With r²SCAN, we obtain for Bi15Sc16OsO48 (space group P1, no. 1) (remark: the magnetic order is undecided) a largest atomic moment of 0.54 μB, a magnetisation of 0.01 T and a lead of parallel spins over the best other order of 0.0 meV per magnetic atom. With r²SCAN+U+rVV10, we obtain for VOBr (space group Pmmn, no. 59) a largest atomic moment of 1.52 μB, a magnetisation of 0.00 T and a lead of parallel spins over the best other order of -9 meV per magnetic atom. Calculations on 1T-VSe2 (space group P-3m1) with r²SCAN (remark: the magnetic order is undecided) yield a largest atomic moment of 1.25 μB, a magnetisation of 0.19 T, a size of the spin polarisation at Fermi level of 82 % and a lead of parallel spins over the best other order of 2 meV per magnetic atom. With r²SCAN, we obtain for Co8Si (space group I4/mmm, no. 139) a largest atomic moment of 1.85 μB, a magnetisation of 1.65 T, a size of the spin polarisation at Fermi level of 50 % and a lead of parallel spins over the best other order of 130 meV per magnetic atom. With r²SCAN, we obtain for NpPu6O12 (space group R-3) a largest atomic moment of 4.10 μB, a magnetisation of 1.26 T, a size of the spin polarisation at Fermi level of 100 % and a lead of parallel spins over the best other order of 10 meV per magnetic atom. Calculations on Nb18CrGa11 (space group C2) with r²SCAN yield a largest atomic moment of 2.32 μB, a magnetisation of 0.00 T, a size of the spin polarisation at Fermi level of 0.00 % and a lead of parallel spins over the best other order of -10 meV per magnetic atom. Calculations on VSi28C3 (space group I-43m, no. 217) with B3LYP yield a largest atomic moment of 2.11 μB, a magnetisation of 0.05 T and a lead of parallel spins over the best other order of 24 meV per magnetic atom. With r²SCAN, we obtain for Zr2V2N3 (space group C2/m) (remark: the magnetic order is undecided) a largest atomic moment of 0.14 μB, a magnetisation of 0.05 T, a size of the spin polarisation at Fermi level of 1 % and a lead of parallel spins over the best other order of 0.9 meV per magnetic atom.